Computed values

WMoSe4 [No. 59], 2D slab, 1 layer; HSE06@PBE; electron affinity 3.27 eV
Ga2AlSb3(100) surface [No. 44], 4.4 Å film; DFT-LDA; computed band gap 1.11 eV
In5GaAl4P4As6 [No. 6]; DFT (PBEsol); density 4.522 g/cm³; mean distance to the nearest neighbour 2.451 Å; lattice constant a 7.089 Å; lattice constant b 4.105 Å; lattice constant c 16.88 Å; β of the conventional cell 97.99 °
W3MoSi8 [No. 10], Hf replacing W (site 1 of 2), 1 in 6; DFT (PBEsol); density of states within about 0.4 eV of the Fermi level 0.233 states/eV per atom